First-principles data

Within PBEsol, the (100) face of BaFe2PAs (No. 107) (3.8-Å-thick slab) (remark: doubtful) is found to have a surface energy of 1.6 J/m2.

The (110) face of GaP (5.8-Å-thick slab) was studied in PBEsol+D3, where its surface energy equals 1.1 J/m2. In the lab, it shows a surface energy of 1.9 J/m² (zinc-blende, (110) face).

Within PBEsol+D3(BJ), the (110) face of AuAlGa (No. 216) (4.3-Å-thick slab) (remark: doubtful: it includes the strain energy of another functional's geometry) is found to have a surface energy of 1.5 J/m2.

The (010) surface of AuAlAsBr (Cc) (9.1 Å film) was studied in PBE (remark: doubtful: it includes the strain energy of another functional's geometry), where its surface energy equals 0.3 J/m2.

Within PBEsol, the (11-20) face of GaAl3Sb4 (No. 160) (10.9-Å-thick slab) is found to have a surface energy of 0.6 J/m2.

The (110) face of CoCuAl (No. 216) (9.7-Å-thick slab) was studied in LDA (remark: doubtful: it includes the strain energy of another functional's geometry), where its surface energy equals 1.6 J/m2.

The (11-20) surface of TaSi2C2Sn (P3m1) (9.3 Å film) was studied in PET-OMat-S (machine-learned potential), where its surface energy equals 1.5 J/m2.

Within PBE+D3(BJ), the (110) surface of rock-salt LaAs (Fm-3m) (10.9 Å film) is found to have a surface energy of 1.4 J/m2.

Within PBEsol, the (11-20) face of CdZnSe2 (No. 156) (4.1-Å-thick slab) is found to have a surface energy of 0.3 J/m2.

The (001) face of ReSTe (No. 216) (10.2-Å-thick slab) was studied in LDA (remark: doubtful: it includes the strain energy of another functional's geometry), where its surface energy equals 0.8 J/m2.

Within PBE, the (001) face of rock-salt NbC (No. 225) (17.7-Å-thick slab) (remark: doubtful: it includes the strain energy of another functional's geometry) is found to have a surface energy of 1.3 J/m2. When NbC (Fm-3m) is measured, the mean surface energy is 2.35 J/m².

Within MS2, the (100) face of LuNi2B2C (No. 139) (3.4-Å-thick slab) (remark: doubtful: it includes the strain energy of another functional's geometry) is found to have a surface energy of 2.5 J/m2.

The (110) surface of Fe2PtNi (Pmmm) (8.5 Å film) was studied in PBE (remark: doubtful: it includes the strain energy of another functional's geometry), where its surface energy equals 2.1 J/m2.

Within PBE, the (100) surface of TiCu (Pnma) (7.8 Å film) is found to have a surface energy of 1.8 J/m2.

The (010) face of MgAgN (No. 62) (7.1-Å-thick slab) was studied in RPBE, where its surface energy equals 0.9 J/m2.

Within MEAM (force field), the (110) face of Mn (No. 225) (12.4-Å-thick slab) is found to have a surface energy of 1.5 J/m2.